| Crystal | System | Functional | Remark | Distance from adsorbate F to the bonded surface Ge atom [Å] |
|---|---|---|---|---|
| H/Ge(100)-(2×1) (1 ML, one H per dimer atom) | F atom (bonded to Ge of the surface; 0.7 Å above the adsorbate-free surface's top heavy atom) of reacted ClF3 (split into ClF (on H) and 2 × F (on Ge)), at a coverage of 0.78/nm² | r²SCAN+rVV10 | other products may be lower | 1.79 |